Formula, Space group, Functional, Result
Ge₃Te₂Se, C2/m, r2SCAN+rVV10 shifted to the HSE06 gap, refractive index at 589 nm (at 33° from a) 4.10; refractive index at 589 nm (along b) 4.39; refractive index at 589 nm (at 53° from c) 4.48
lanthanum zinc chloride La₇ZnCl₁₂, R3̄, r2SCAN+rVV10, nearest neighbours (La–Cl) 2.88 Å; nearest neighbours (La–Zn) 2.99 Å